Computed values

Crystal	Space group	System	Method	Remark	Result
H/Si(100)-(2×1) (1 ML, one H per dimer atom)	-	F atom (in C5HCuF6O2; bonded to C; one of 6 alike) of the adsorbed product of the step Si-H* + Cu(hfac)2 → Si-Cu(hfac)* + Hhfac, coverage 0.85 per nm²	r²SCAN ΔSCF on r²SCAN+rVV10 geometries	not checked against measurements; the product may have lower forms	F 1s XPS chemical shift referenced to the F atom bonded to H in the free HF molecule -1.60 eV; initial-state term of ΔE_B(F 1s) relative to F attached to H in HF gas 1.03 eV; final-state contribution to the F 1s core-level shift relative to F bonded to H in gas-phase HF -2.63 eV
TaSi2	P6222	Be solute, rich limits set by the pure elements or spontaneous vacancies, ignoring other compounds	optB86b-vdW on r²SCAN geometries	the same calculation in r2SCAN missed its lab check	activation energy for Si-vacancy-mediated diffusion at equilibrium under Ta-rich conditions, referenced to the most stable site 2.22 eV; equilibrium activation energy for diffusion by the Si vacancy mechanism, relative to its most stable site (Si-rich limit) 2.90 eV
amorphous In-Zn-O with In:Zn = 2:1	-	O atom (neighbours In at 2.08 Å (which has 5 O), In at 2.23 Å (6 O), In at 2.24 Å (5 O), In at 2.28 Å (6 O)), defect-free, quenched sample 3	HSE06 ΔSCF on r²SCAN geometries	not checked against measurements; a learned potential made the glass	O 1s core-level binding energy shift relative to the O average in the defect-free film 0.02 eV
hydrolysis of the Si-Si bond in SiH2(SiH3)-SiH3 (a cluster model of silicon) in aqueous solution	-	1 further explicit water, in pure water, direct path with no adduct	r²SCAN-D4/SMD//B3LYP-D4	this method missed its lab check; the change with temperature is unreliable	log10 of the pseudo-first-order Eyring rate constant per bond in s⁻¹ at 80 °C in pure water -11.0; log10 of the pseudo-first-order Eyring rate constant per bond in s⁻¹ at 160 °C in pure water -7.8
one H2S molecule on suspended single-layer hexagonal BN with a 10-atom vacancy of two fused hexagonal rings, each of the 8 rim atoms bearing one H	-	the relaxed defect's two sides differ, and one is called the upper, in its physisorption well on the upper side	HSE06-D3(BJ) on r²SCAN+rVV10 geometries	-	computed Γ-point band gap (94-atom sheet supercell) 5.55 eV
the gas-phase dissociation La(OH)(OiPr)2 → La(OH)(OiPr) + OiPr	-	-	PBE0-D3(BJ)//ωB97X-D3(BJ)	not checked against measurements	dissociation energy at 0 K 4.50 eV
amorphous In-Ga-O with In:Ga = 3:1	-	Ga atom (neighbours O at 1.82, 1.85 and 1.86 Å; H at 1.56 Å; nearest metal Ga at 3.01 Å; 1.56 Å from the defect) at an O vacancy holding two H (charge +2; as one H on metal and a hydroxyl; the missing O was bonded to 2 In and 2 Ga; nearest metals Ga at 1.8 Å, In at 2.4 Å, Ga at 2.4 Å, In at 2.4 Å and Ga at 3.4 Å)	LAK ΔSCF on r²SCAN geometries	not checked against measurements; a learned potential made the glass; without the cell's charged background, about 0.2 eV higher per unit of positive charge	Ga 2p core-level binding energy shift relative to the Ga average in the defect-free film -0.18 eV
p(2×2)-O/Ir(111) (0.25 ML, fcc hollow)	-	surface Ir atom (bonded to O and 9 Ir, and to Ga of the adsorbate; 1.2 Å below the adsorbate-free surface's top heavy atom; one of 2 alike) beside reacted GaCl3 (split into Cl2Ga (on Ir) and Cl (on Ir)), coverage 0.98 per nm²	r²SCAN+rVV10	other products may be lower	d_Ir-O 2.07 Å; lower end of the Ir–Ir bond-length range 2.64 Å; max. Ir-Ir bond distance 2.85 Å; length of the Ir-Ga bond to the adsorbed species 2.49 Å
sinoite (Si2N2O)	-	interstitial B diffusion, path: the lowest for long-range travel along one line, charge +3	hybrid DFT (HSE06)	a rival form or path lies close; not checked against measurements	lowest eigenvalue of the saddle-point elastic dipole tensor relative to the orientation-averaged ground state (positive for lattice expansion) -12.2 eV; middle principal value of the elastic dipole difference between the transition state and the orientational average of the ground state, positive for expansion -5.5 eV; maximum eigenvalue of the elastic dipole difference P_saddle − ⟨P_gs⟩, with ⟨ ⟩ the average over orientations (positive = expansive) 15.7 eV
zinc in place of an ruthenium atom in amorphous Ru80P20	-	mean over sites	RPBE on r²SCAN geometries	the same calculation in r2SCAN missed its lab check; a learned potential made the glass; sites were chosen for an easy hop of the host's atom	ΔE_a vs Ru self-diffusion, vacancy hop (barrier difference − binding) -0.88 eV
inverse spinel Zn2SnO4	P4122	Sr-on-Zn substitution, on the 4c site with 4 O neighbours at a mean 1.99 Å	DFT (r2SCAN)	-	Bader charge of the Sr atom in charge state 0 1.60 e
gaseous InF(OH)2	-	name: fluorodihydroxoindium	G0W0@ωB97X-D3(BJ)//ωB97X-D3(BJ)	not checked against measurements	E_B of occupied level 8 (numbered from the HOMO, degenerate levels grouped) 25.5 eV; E_B of occupied level 9 (numbered from the HOMO, degenerate levels grouped) 26.0 eV; E_B of occupied level 10 (numbered from the HOMO, degenerate levels grouped) 30.9 eV; E_B of occupied level 11 (numbered from the HOMO, degenerate levels grouped) 34.8 eV
monoclinic HfO2	P21/c	P-on-O substitution, threefold O site, charge +1, P relaxed off the site, like an interstitial beside a vacancy, no free-carrier scattering, 1e20 defects/cm³, axes a < b < c	HSE06 (partly with r²SCAN force constants) + T-matrix and Boltzmann transport	the same calculation in r2SCAN missed its lab check on dopants that give free carriers; the defect's scattering is probably a little low; the host's anharmonic force constants fit less well than usual	κ_L along a at 300 K 10.5 W m-1 K-1; κ_L along b at 300 K 10.9 W m-1 K-1; κ_ph (⊥ ab, T = 300 K) 9.06 W m-1 K-1
adsorbed CO on the Si-terminated (111) surface of NiSi2 at a preadsorbed Si coverage of 15.6 atoms nm⁻²	-	1.15 nm² cell	optB88-vdW//rev-vdW-DF2	the same calculation in rev-vdW-DF2 missed its lab check on clean surfaces; it binds differently on the clean surface	adsorption energy penalty vs. the clean surface (positive = weaker binding) 0.13 eV
the aqueous cleavage of the Al-Sb bond of Al(OH)2(H2O)-SbH2 (a cluster model of AlSb) by HCl	-	3 further explicit waters, etchant at 1 mol/L, its parts already together, a path on which the metal first binds the new group	LC-ωPBE-D3(BJ)/SMD//B3LYP-D4	this method missed its lab check; the metal has fewer neighbors than in many solids, so may react far more easily than its film; the metal may hold too few waters; ωB97M-V's barriers on metals are below measured ones	activation free energy at 25 °C (largest rise from the reactants or any earlier minimum) 37.5 kJ mol⁻¹; log10 of the per-bond transition state theory rate in s⁻¹ at 25 °C with 1 M preformed etchant complex 6.2
amorphous Hf2Si2O5N2	-	reaction Si-O + HBr → Si-Br + H-O of one molecule with one Si-O bond, at one 1.61 Å bond picked for a low transition state, with the attacked Si bonded to 3 O and 1 N, and the leaving O to 2 Si at an angle of 176° to the bond	PBE0-D3(BJ) on r²SCAN+rVV10 geometries	barely checked against measurements; a learned potential made the glass; other bonds change too; probably about 0.2 eV too low, to judge by coupled cluster on molecules; the search is unsure in glasses with a metal; includes the molecule's move from another atom, where it may react more easily; the attacked bond doesn't fully break	E_act with respect to the molecule's most favorable state next to the bond 0.62 eV
β-Ga2O3	C2/m	Li on Ga's site next to a vacancy of O, on the Ga site with 4 O neighbours at a mean 1.84 Å and the O site with 3 Ga neighbours at a mean 1.91 Å, net spin 2 μB at charge +2 and 1 μB at charge +1	DD-r²SCAN	such values missed their lab check	energy released on relaxing charge state +2 from the equilibrium geometry of charge state +1 to its own 1.30 eV; Huang–Rhys S of the final charge state +2 after a vertical transition at the geometry of charge state +1 33; effective phonon energy ħΩ in charge state +2, along the +2/+1 configuration coordinate 35 meV; energy released on relaxing charge state +1 from the equilibrium geometry of charge state +2 to its own 1.46 eV; Huang–Rhys S of the final charge state +1 after a vertical transition at the geometry of charge state +2 33; effective phonon energy ħΩ in charge state +1, along the +2/+1 configuration coordinate 40 meV
SnF4(001)	-	reaction Sn* + 4 F* + 3 HI(g) → Sn vacancy + SnFI3(g) + 3 HF(g) at a top Sn atom (originally bonded to 6 F), 1.65 nm² cell	rev-vdW-DF2//r²SCAN+rVV10	r2SCAN+rVV10 missed its lab check on which materials etch	energy change of the overall reaction per etched atom 1.29 eV
polar orthorhombic (Pca21) HfO2 with Sc on 3.12% of the cation sites and V on 3.12% of the cation sites	-	stress-free, one quasi-random Hf30ScVO64 cell, uniform polarization reversal with the polar and spacer layers swapping roles	DFT (r2SCAN)	not checked against measurements; another path to the same state is lower	polarization switching barrier 44.8 meV per formula unit
In on Ru's site in amorphous Ru80P20	-	mean over sites	DFT (r2SCAN)	not checked against measurements; a learned potential made the glass; sites were chosen for an easy hop of the host's atom	E_b(solute–V_Ru), neighbouring pair, positive for attraction 0.51 eV
BAs	F-43m	As-site Ge at the 30° B-core Shockley partial, Burgers vector 1/6⟨112⟩, line along ⟨110⟩, glide plane (111), core structure: glide set, with its core atoms paired along the line, one defect per 13.5 Å of line	dielectric-dependent r²SCAN hybrid on r²SCAN geometries	the same calculation in r2SCAN missed its lab check in Si; only the best place tried, as it's hardly bound or is repelled; includes the potential of a charged line, which depends on the cell	defect–dislocation binding energy for q = -1, positive for attraction -0.05 eV
Si3≡Si• dangling bond near the Al2O3/Si(001) interface	-	0.5 Å into the Si from interface 2, the lower (001) face of Si against Al2O3, total charge 0, reaction: Si-H → bare Si + H on a nearby anion	r²SCAN + transition-state theory with a kT/h prefactor	one path at one site in one model; the same calculation in HSE06 missed its lab check	log10(k_forward [s⁻¹]), ZPE included, at 125 °C -9.2; log10(k_forward [s⁻¹]), ZPE included, at 400 °C 0.0; log10 of the ZPE-corrected reverse rate constant in s⁻¹ at 125 °C 5.5; log10 of the ZPE-corrected reverse rate constant in s⁻¹ at 400 °C 8.7
beta-Si3N4	-	Ge-on-Si substitution complexed with a Ge-on-Si substitution, charge -1, spin 1/2, about C1 symmetry, nucleus: N with 2 Si at 1.65 to 1.68 Å and 1 Ge at 1.91 Å, 1.91 Å from the atom with the most spin	PBEsol on HSE06 geometries	this charge is never the stable one	¹⁴N isotropic hyperfine coupling constant 77.5 MHz; ¹⁴N anisotropic hyperfine constant b (A∥ = a + 2b) 6.45 MHz; quadrupolar coupling constant C_Q for nitrogen-14 -1.82 MHz; site spin magnetisation (Voronoi-cell integration) 0.152 electrons
bare Cu(111)	-	surface Cu atom (bonded to H and 9 Cu, and to N of the adsorbate; 0.2 Å above the adsorbate-free surface's top heavy atom) beside the adsorbed product of the step N2H4 → NHNH2* + H* (N2H4 dissociates at a bond to H), coverage 1.14 per nm²	r²SCAN+rVV10	the product may have lower forms	d_Cu-H 1.80 Å; lower end of the Cu–Cu bond-length range 2.49 Å; max. Cu-Cu bond distance 2.71 Å; length of the Cu-N bond to the adsorbed species 2.01 Å